First-principles data

Au2 In1 Pd1 Sb1 [No. 156]
functional: PET-OMat-S (machine-learned potential)
elastic constant C44: 34.46 GPa
Poisson's ratio νH in the Hill approximation: 0.437
polycrystalline longitudinal elastic wave velocity vl: 2.906 km/s
transverse wave speed cT in a polycrystalline solid: 0.975 km/s
elastic Debye temperature θD: 117.1 K

Be2 Cd1 Hg1 Te4 [No. 82]
functional: PET-OMat-S+D3(BJ) (machine-learned potential)
elastic constant C44: 29.83 GPa
Poisson's ratio νH in the Hill approximation: 0.310
polycrystalline longitudinal elastic wave velocity vl: 3.522 km/s
transverse wave speed cT in a polycrystalline solid: 1.849 km/s
elastic Debye temperature θD: 204.2 K

Al2 As1 B3 P4 [No. 160]
functional: PET-MAD-S 1.6 (machine-learned potential)
elastic constant C44: 62.45 GPa
Poisson's ratio νH in the Hill approximation: 0.225
Vickers hardness (empirical model): 11.02 GPa
polycrystalline longitudinal elastic wave velocity vl: 8.136 km/s
transverse wave speed cT in a polycrystalline solid: 4.849 km/s
elastic Debye temperature θD: 644.3 K

In2Ga2BAs5 [I-4m2]
functional: GAM
elastic constant C44: 41.02 GPa
Poisson's ratio νH in the Hill approximation: 0.235
Vickers hardness (empirical model): 5.233 GPa
polycrystalline longitudinal elastic wave velocity vl: 4.428 km/s
transverse wave speed cT in a polycrystalline solid: 2.606 km/s
elastic Debye temperature θD: 295.8 K